DFT results

| crystal | space group | case | functional | result |
|---|---|---|---|---|
| In3Ga3P5Sb | Pm | - | GGA-PBE | volume 25.0 Å³/atom |
| AuIn2 | Fm-3m | (111) surface, 7.7 Å film | LDA | density of states within about 0.2 eV of the Fermi level 0.474 states/eV per atom |